Computed values

Within DFT (PBEsol), randomly placed F atoms on Si sites in TiSi2 [Fddd] (11.9 per 100 lattice sites, or 18% of the Si sites) (remark: the lattice partly rebuilt itself on relaxing) is found to have a density of states at the Fermi level of 0.49 states/(eV atom).